Relaxed structures from a DFT study of Cu on Si's site at the Si core of the Lomer edge dislocation in SiC (F-43m)

They can include metastable forms and reference structures, such as a clean host or a free molecule. Learned potentials proposed many of the starting structures, and made any amorphous part.

The defect in the dipole's cell (C280CuSi279, net moment 1 μB), relaxed in r2SCAN:
560
Lattice="15.3561 -15.482 -1.5404 15.3562 15.482 1.5401 0 0 12.3218" pbc="T T T"
Si 15.303 -13.826 0
C 13.91 -12.654 0.001
C 16.96 -12.731 0.001
Si 18.836 -9.458 -0.001
Si 15.746 -9.402 0
Si 12.735 -9.318 0.001
Si 9.728 -9.205 0.001
C 20.438 -8.369 -0.003
C 14.276 -8.266 0
C 17.318 -8.317 -0.004
C 8.187 -8.191 0.001
C 11.269 -8.204 0.001
Si 6.647 -5.155 0
Si 9.723 -5.154 0
Si 12.732 -5.067 0
Si 15.732 -4.991 0
Si 18.822 -4.955 0
Si 21.965 -4.887 0
Si 25.118 -4.885 0
C 8.184 -4.167 -0.002
C 5.175 -4.053 0
C 11.194 -4.05 -0.001
C 14.165 -3.906 0
C 17.216 -3.864 0
C 20.339 -3.796 0
C 26.743 -3.795 0.001
C 23.541 -3.698 0
Si 7.025 -1.004 -0.031
Si 9.337 -1.01 -0.007
Si 4.138 -0.689 0.009
Si 12.2 -0.667 -0.001
Si 1.101 -0.593 0.003
Si 15.253 -0.581 0
Si 18.357 -0.517 0
Si 28.719 -0.521 0.001
Si 21.549 -0.367 0
Si 25.53 -0.368 0
C 5.789 0.331 0.079
C 15.059 -14.909 1.541
Si 14.069 -11.565 1.541
Si 17.118 -11.636 1.541
C 18.757 -10.567 1.541
C 15.661 -10.492 1.541
C 12.674 -10.373 1.541
Si 8.187 -7.178 1.54
Si 11.27 -7.182 1.541
Si 14.285 -7.196 1.54
Si 17.327 -7.2 1.539
Si 20.438 -7.214 1.539
Si 23.544 -7.216 1.54
C 6.641 -6.169 1.54
C 9.732 -6.169 1.54
C 12.776 -6.115 1.54
C 15.789 -6.087 1.539
C 18.869 -6.083 1.539
C 21.988 -6.044 1.54
Si 8.185 -3.156 1.53
Si 5.243 -3.006 1.536
Si 11.121 -3.004 1.537
Si 14.042 -2.82 1.54
Si 17.098 -2.761 1.541
Si 20.256 -2.671 1.541
Si 26.824 -2.671 1.541
Si 23.54 -2.542 1.541
C 6.763 -2.025 1.534
C 9.599 -2.03 1.533
C 3.906 -1.769 1.55
C 12.447 -1.754 1.539
C 15.467 -1.671 1.54
C 18.561 -1.614 1.541
C 28.518 -1.616 1.541
C 21.77 -1.483 1.541
C 25.31 -1.484 1.541
Si 6.224 1.438 1.538
Si 10.151 1.439 1.539
Si 3.032 1.586 1.54
Si 13.334 1.6 1.54
Si 16.422 1.662 1.54
Si 19.44 1.758 1.541
Si 27.643 1.756 1.541
Si 22.254 2.085 1.541
Si 24.83 2.084 1.541
C 8.206 2.405 1.536
C 11.606 2.659 1.541
C 14.77 2.759 1.541
C 17.819 2.83 1.541
C 20.702 3.049 1.541
C 26.383 3.048 1.541
C 23.543 3.322 1.541
Si 6.632 5.926 1.534
Si 9.769 5.949 1.542
Si 12.911 6.042 1.542
Si 15.988 6.087 1.541
Si 18.996 6.165 1.541
Si 22.003 6.277 1.541
C 8.191 7.102 1.539
C 11.308 7.135 1.545
C 14.423 7.18 1.542
C 17.458 7.221 1.541
C 20.463 7.279 1.541
Si 18.993 10.413 1.541
Si 12.907 10.531 1.542
Si 15.995 10.491 1.541
C 14.51 11.619 1.542
C 17.559 11.573 1.542
C 4.77 2.65 1.553
Si 15.307 -13.823 3.081
C 13.912 -12.654 3.081
C 16.964 -12.728 3.081
Si 15.744 -9.399 3.081
Si 18.826 -9.447 3.081
Si 12.734 -9.317 3.081
Si 9.727 -9.205 3.081
C 20.433 -8.362 3.081
C 14.274 -8.264 3.081
C 17.312 -8.31 3.081
C 8.187 -8.19 3.081
C 11.267 -8.203 3.082
Si 6.649 -5.153 3.079
Si 9.723 -5.15 3.078
Si 12.733 -5.067 3.08
Si 15.733 -4.992 3.081
Si 18.822 -4.956 3.081
Si 21.965 -4.887 3.081
Si 25.118 -4.885 3.081
C 8.183 -4.16 3.075
C 5.178 -4.05 3.079
C 11.195 -4.049 3.078
C 14.166 -3.907 3.08
C 17.217 -3.865 3.081
C 20.339 -3.797 3.081
C 26.744 -3.794 3.081
C 23.541 -3.698 3.081
Si 7.038 -1.027 3.081
Si 9.339 -1.028 3.08
Si 4.169 -0.68 3.082
Si 12.203 -0.674 3.081
Si 1.116 -0.588 3.081
Si 15.254 -0.583 3.081
Si 18.357 -0.517 3.081
Si 28.725 -0.519 3.081
Si 21.55 -0.367 3.081
Si 25.532 -0.368 3.081
C 5.888 0.379 3.089
C 10.486 0.38 3.081
C 2.79 0.511 3.082
C 13.582 0.516 3.081
C 16.668 0.575 3.081
C 19.762 0.672 3.081
C 27.321 0.671 3.081
C 22.724 1.067 3.081
C 24.36 1.067 3.081
Si 8.195 3.572 3.077
Si 4.906 3.76 3.086
Si 11.474 3.762 3.08
Si 14.613 3.852 3.081
Si 17.66 3.919 3.081
Si 20.61 4.101 3.081
Si 26.476 4.1 3.081
Si 23.543 4.288 3.081
C 6.598 4.774 3.08
C 9.785 4.782 3.081
C 12.977 4.923 3.081
C 16.071 4.995 3.081
C 19.056 5.11 3.081
C 22.014 5.271 3.081
C 25.072 5.271 3.081
Si 11.299 8.278 3.083
Si 14.407 8.29 3.082
Si 17.445 8.289 3.081
Si 20.46 8.3 3.081
C 9.741 9.442 3.081
C 12.864 9.407 3.083
C 15.943 9.4 3.082
C 18.954 9.368 3.081
Si 14.625 12.719 3.082
Si 17.675 12.653 3.085
C 16.252 13.805 3.083
C 15.059 -14.91 4.621
Si 14.069 -11.565 4.621
Si 17.118 -11.636 4.621
C 18.757 -10.567 4.621
C 15.661 -10.492 4.621
C 12.674 -10.373 4.621
Si 8.187 -7.176 4.621
Si 11.269 -7.179 4.621
Si 14.285 -7.195 4.622
Si 17.327 -7.2 4.623
Si 20.438 -7.214 4.623
Si 23.544 -7.216 4.622
C 6.642 -6.166 4.621
C 9.73 -6.164 4.621
C 12.775 -6.113 4.621
C 15.789 -6.087 4.623
C 18.869 -6.084 4.623
C 21.988 -6.044 4.622
Si 8.187 -3.163 4.621
Si 5.249 -3.01 4.621
Si 11.125 -3.009 4.621
Si 14.043 -2.821 4.621
Si 17.098 -2.762 4.621
Si 20.256 -2.671 4.621
Si 26.826 -2.671 4.621
Si 23.541 -2.542 4.621
C 6.769 -2.039 4.621
C 9.604 -2.04 4.621
C 3.923 -1.759 4.621
C 12.449 -1.756 4.621
C 15.468 -1.672 4.621
C 18.561 -1.615 4.621
C 28.522 -1.615 4.621
C 21.771 -1.483 4.621
C 25.312 -1.483 4.621
Si 6.235 1.443 4.621
Si 10.149 1.437 4.621
Si 3.043 1.595 4.621
Si 13.333 1.599 4.621
Si 16.421 1.662 4.621
Si 19.44 1.758 4.621
Si 27.644 1.757 4.621
Si 22.254 2.085 4.621
Si 24.831 2.084 4.621
C 8.19 2.408 4.621
C 4.775 2.655 4.621
C 11.602 2.657 4.621
C 14.768 2.758 4.621
C 17.818 2.83 4.621
C 20.701 3.049 4.621
C 26.384 3.048 4.621
C 23.543 3.322 4.621
Si 6.625 5.937 4.621
Si 9.757 5.941 4.621
Si 12.907 6.04 4.621
Si 15.986 6.087 4.621
Si 18.996 6.165 4.621
Si 22.003 6.277 4.621
C 8.188 7.104 4.621
C 11.301 7.128 4.621
C 14.42 7.178 4.621
C 17.457 7.22 4.621
C 20.463 7.279 4.621
Si 18.995 10.415 4.62
Si 12.908 10.532 4.622
Si 15.995 10.491 4.622
C 14.512 11.62 4.622
C 17.56 11.572 4.624
Si 15.303 -13.826 6.162
C 13.91 -12.654 6.161
C 16.96 -12.731 6.161
Si 18.836 -9.458 6.163
Si 15.746 -9.401 6.162
Si 12.735 -9.318 6.161
Si 9.727 -9.205 6.161
C 20.438 -8.369 6.165
C 14.276 -8.265 6.162
C 17.318 -8.317 6.166
C 8.187 -8.19 6.161
C 11.268 -8.203 6.161
Si 6.649 -5.153 6.163
Si 9.723 -5.15 6.164
Si 12.733 -5.067 6.163
Si 15.733 -4.991 6.162
Si 18.822 -4.955 6.162
Si 21.966 -4.887 6.162
Si 25.119 -4.885 6.161
C 8.183 -4.16 6.166
C 5.178 -4.05 6.163
C 11.195 -4.049 6.164
C 14.166 -3.906 6.162
C 17.217 -3.864 6.162
C 20.34 -3.796 6.162
C 26.744 -3.795 6.161
C 23.541 -3.698 6.161
Si 7.038 -1.027 6.161
Si 9.339 -1.028 6.162
Si 4.168 -0.68 6.161
Si 12.203 -0.674 6.161
Si 1.116 -0.588 6.162
Si 15.254 -0.583 6.161
Si 18.357 -0.517 6.161
Si 28.725 -0.519 6.161
Si 21.55 -0.367 6.161
Si 25.532 -0.368 6.161
C 5.888 0.379 6.153
C 10.486 0.38 6.161
C 2.79 0.511 6.16
C 13.582 0.516 6.161
C 16.668 0.575 6.161
C 19.762 0.672 6.161
C 27.321 0.671 6.161
C 22.724 1.067 6.161
C 24.36 1.067 6.161
Si 8.195 3.572 6.166
Si 4.906 3.76 6.157
Si 11.474 3.762 6.162
Si 14.613 3.852 6.162
Si 17.66 3.919 6.161
Si 20.61 4.101 6.161
Si 26.476 4.1 6.161
Si 23.543 4.288 6.161
C 6.598 4.774 6.162
C 9.785 4.782 6.161
C 12.977 4.923 6.161
C 16.071 4.995 6.161
C 19.056 5.11 6.161
C 22.014 5.271 6.161
C 25.072 5.271 6.161
Si 11.299 8.278 6.16
Si 14.407 8.289 6.161
Si 17.446 8.289 6.161
Si 20.461 8.301 6.161
C 9.742 9.441 6.162
C 12.865 9.407 6.16
C 15.942 9.398 6.161
C 18.956 9.369 6.161
Si 14.629 12.72 6.161
Si 17.684 12.658 6.161
C 16.261 13.809 6.161
C 15.046 -14.914 7.7
Si 14.069 -11.567 7.702
Si 17.118 -11.647 7.704
C 18.768 -10.591 7.713
C 15.664 -10.495 7.702
C 12.675 -10.373 7.701
Si 8.187 -7.178 7.702
Si 11.27 -7.182 7.702
Si 14.286 -7.196 7.702
Si 17.328 -7.2 7.703
Si 20.439 -7.215 7.703
Si 23.546 -7.217 7.703
C 6.641 -6.169 7.702
C 9.733 -6.169 7.702
C 12.777 -6.115 7.702
C 15.79 -6.087 7.702
C 18.87 -6.084 7.702
C 21.989 -6.044 7.702
Si 8.185 -3.156 7.712
Si 5.243 -3.007 7.706
Si 11.121 -3.004 7.705
Si 14.042 -2.819 7.702
Si 17.098 -2.761 7.702
Si 20.256 -2.67 7.702
Si 26.825 -2.671 7.701
Si 23.541 -2.542 7.702
C 6.763 -2.026 7.708
C 9.599 -2.03 7.71
C 3.906 -1.769 7.693
C 12.447 -1.753 7.703
C 15.467 -1.671 7.702
C 18.561 -1.614 7.702
C 28.519 -1.616 7.701
C 21.771 -1.483 7.702
C 25.31 -1.484 7.701
Si 6.224 1.438 7.704
Si 10.15 1.439 7.704
Si 3.032 1.586 7.702
Si 13.334 1.6 7.702
Si 16.422 1.662 7.702
Si 19.44 1.758 7.702
Si 27.643 1.756 7.702
Si 22.254 2.085 7.701
Si 24.83 2.084 7.702
C 8.206 2.405 7.706
C 4.77 2.65 7.689
C 11.606 2.659 7.702
C 14.77 2.759 7.702
C 17.819 2.83 7.702
C 20.702 3.049 7.701
C 26.383 3.048 7.701
C 23.543 3.322 7.701
Si 6.632 5.926 7.708
Si 9.769 5.949 7.7
Si 12.911 6.042 7.7
Si 15.989 6.087 7.701
Si 18.997 6.166 7.701
Si 22.003 6.278 7.701
C 8.191 7.102 7.703
C 11.308 7.134 7.697
C 14.423 7.18 7.7
C 17.459 7.221 7.701
C 20.463 7.279 7.701
Si 18.995 10.414 7.702
Si 12.908 10.531 7.701
Si 15.995 10.49 7.7
C 14.511 11.619 7.7
C 17.56 11.572 7.699
Si 15.294 -13.831 9.242
C 13.906 -12.654 9.242
C 16.947 -12.739 9.242
Si 18.837 -9.46 9.242
Si 15.748 -9.402 9.242
Si 12.736 -9.319 9.242
Si 9.728 -9.205 9.242
C 20.438 -8.369 9.242
C 14.277 -8.266 9.242
C 17.319 -8.318 9.242
C 8.188 -8.191 9.242
C 11.269 -8.204 9.242
Si 6.647 -5.155 9.242
Si 9.723 -5.154 9.243
Si 12.733 -5.067 9.242
Si 15.733 -4.991 9.242
Si 18.822 -4.954 9.242
Si 21.966 -4.887 9.242
Si 25.119 -4.885 9.242
C 8.184 -4.167 9.244
C 5.175 -4.053 9.242
C 11.194 -4.05 9.243
C 14.165 -3.906 9.242
C 17.217 -3.864 9.242
C 20.34 -3.796 9.242
C 26.743 -3.795 9.242
C 23.541 -3.698 9.242
Si 9.337 -1.01 9.249
Si 4.139 -0.689 9.233
Si 12.2 -0.667 9.243
Si 1.101 -0.593 9.24
Si 15.253 -0.581 9.242
Si 18.357 -0.517 9.242
Si 28.719 -0.521 9.241
Si 21.549 -0.366 9.242
Si 25.53 -0.368 9.242
C 5.789 0.331 9.163
C 10.49 0.391 9.247
C 2.755 0.496 9.237
C 13.586 0.518 9.243
C 16.67 0.576 9.242
C 19.763 0.672 9.242
C 27.316 0.67 9.241
C 22.723 1.068 9.242
C 24.359 1.067 9.242
Si 4.936 3.715 9.234
Si 11.491 3.768 9.243
Si 14.62 3.853 9.242
Si 17.663 3.919 9.242
Si 20.611 4.101 9.242
Si 26.476 4.1 9.241
Si 23.543 4.288 9.242
C 9.812 4.803 9.23
C 12.989 4.928 9.24
C 16.076 4.996 9.241
C 19.058 5.111 9.241
C 22.015 5.272 9.241
C 25.073 5.271 9.241
Si 11.301 8.277 9.241
Si 14.408 8.289 9.241
Si 17.446 8.289 9.241
Si 20.46 8.3 9.242
C 9.743 9.441 9.242
C 12.865 9.407 9.241
C 15.943 9.4 9.241
C 18.955 9.368 9.241
Si 14.625 12.719 9.241
Si 17.676 12.653 9.238
C 16.252 13.804 9.239
Si 7.024 -1.004 9.273
Si 8.255 3.561 9.262
C 6.617 4.75 9.252
C 15.046 -14.913 10.783
Si 14.069 -11.567 10.782
Si 17.118 -11.647 10.78
C 18.768 -10.591 10.771
C 15.664 -10.495 10.781
C 12.675 -10.374 10.782
Si 8.187 -7.178 10.782
Si 11.271 -7.183 10.782
Si 14.286 -7.196 10.782
Si 17.328 -7.2 10.781
Si 20.439 -7.215 10.78
Si 23.546 -7.217 10.781
C 6.64 -6.17 10.782
C 9.733 -6.17 10.782
C 12.777 -6.116 10.782
C 15.79 -6.087 10.781
C 18.87 -6.084 10.781
C 21.989 -6.044 10.781
Si 8.182 -3.163 10.782
Si 5.238 -3.011 10.782
Si 11.12 -3.004 10.782
Si 14.04 -2.819 10.782
Si 17.097 -2.761 10.782
Si 20.256 -2.67 10.782
Si 26.824 -2.671 10.782
Si 23.54 -2.542 10.782
C 6.76 -2.043 10.782
C 9.595 -2.032 10.782
C 3.908 -1.764 10.782
C 12.445 -1.753 10.782
C 15.467 -1.67 10.782
C 18.561 -1.614 10.782
C 28.517 -1.616 10.782
C 21.77 -1.483 10.782
C 25.309 -1.484 10.782
Cu 6.438 1.49 10.782
Si 10.162 1.488 10.782
Si 3.01 1.556 10.782
Si 13.343 1.608 10.782
Si 16.426 1.664 10.782
Si 19.442 1.758 10.782
Si 27.639 1.755 10.782
Si 22.254 2.085 10.782
Si 24.83 2.084 10.782
C 8.417 2.451 10.782
C 4.683 2.589 10.782
C 11.647 2.662 10.782
C 14.782 2.759 10.782
C 17.823 2.83 10.782
C 20.703 3.049 10.782
C 26.382 3.049 10.782
C 23.543 3.322 10.782
Si 6.632 5.923 10.782
Si 9.772 5.945 10.782
Si 12.914 6.042 10.782
Si 15.99 6.087 10.782
Si 18.997 6.165 10.782
Si 22.003 6.277 10.782
C 8.193 7.1 10.782
C 11.31 7.133 10.782
C 14.425 7.181 10.782
C 17.459 7.221 10.782
C 20.463 7.279 10.782
Si 18.993 10.413 10.782
Si 12.908 10.531 10.782
Si 15.995 10.491 10.782
C 14.51 11.619 10.781
C 17.559 11.573 10.781
C 10.49 0.391 12.317
C 2.755 0.496 12.327
C 13.586 0.518 12.321
C 16.67 0.575 12.322
C 19.763 0.672 12.322
C 27.316 0.67 12.322
C 22.723 1.068 12.322
C 24.359 1.067 12.322
Si 8.254 3.561 12.302
Si 4.935 3.715 12.33
Si 11.491 3.768 12.321
Si 14.619 3.853 12.322
Si 17.663 3.919 12.322
Si 20.611 4.101 12.322
Si 26.476 4.1 12.322
Si 23.543 4.288 12.322
C 6.616 4.75 12.312
C 9.811 4.803 12.334
C 12.989 4.928 12.324
C 16.076 4.996 12.323
C 19.058 5.111 12.322
C 22.015 5.272 12.322
C 25.073 5.271 12.322
Si 11.301 8.277 12.323
Si 14.408 8.29 12.323
Si 17.445 8.289 12.322
Si 20.459 8.299 12.322
C 9.743 9.441 12.322
C 12.865 9.407 12.323
C 15.943 9.4 12.323
C 18.954 9.368 12.322
Si 14.624 12.718 12.322
Si 17.677 12.656 12.322
C 16.249 13.804 12.322
